hybrid DFT (HSE06) run on interstitial H near the Si2N2O/Si(001) interface, 4.5 Å from interface 2 in a-Si2N2O, bonded to 1 N for q = +1 and to 2 Si for q = -1 (remark: one site in one model; one charge is only metastable; its depth differs with its charge; this method missed its lab check) finished: E(+1/0) − EV, with EV of Si = 4.03 eV, trap depth below the Si conduction band, +1/0 transition = -2.90 eV, thermodynamic charge-state transition energy (+1/0) measured from the valence band top of amorphous Si2N2O = 5.66 eV, EC − Et (+1/0, a-Si2N2O) = -0.65 eV, E(+1/-1) − EV, with EV of Si = 1.95 eV, trap depth below the Si conduction band, +1/-1 transition = -0.83 eV
PBEsol ΔSCF on r2SCAN+rVV10 geometries run on (2×1)-reconstructed Si(100) surface with each dimer atom capped by one Cl, C atom (in C11H13Hf; bonded to 3 H and Hf) of reacted HfCp2Me2 (split into C11H13ClHf (with Cl from the slab, with no bond to the surface) and CH3 (on Si)), coverage = 0.85/nm2 (remark: not checked against measurements; other products may be lower) finished: core-level C 1s binding-energy shift (relative to C bonded to 3 H and Hf in gaseous HfCp2Me2) = -0.38 eV
PBEsol on HSE06 geometries run on amorphous HfO2 on an amorphous In3GaZn2O8 substrate, model's 7 O atoms bonded to two In and one Ga in the amorphous In3GaZn2O8 in a stack (remark: atoms' shifts narrowly missed their lab check; one small model of the interface) finished: average initial-state O 1s core-level shift relative to the mean binding energy inside the amorphous In3GaZn2O8 = -0.01 eV, initial-state O 1s XPS shift (minimum, referenced to the average peak position inside the amorphous In3GaZn2O8 film) = -0.43 eV, highest O 1s core-level BE shift excluding final-state effects, referenced to the mean line inside the amorphous In3GaZn2O8 = 0.20 eV
hybrid DFT (HSE06) run on α-quartz silicon(IV) oxide (space group #154), Cu interstitial (Cu_i), charge 0, spin 1/2, about C2 symmetry, nucleus: O with 2 Si at 1.61 to 1.62 Å, 3.01 Å from the atom with the most spin, mean of 2 alike (remark: this charge is never the stable one) finished: local p-channel spin population (PAW-sphere projection) = 0.001 electrons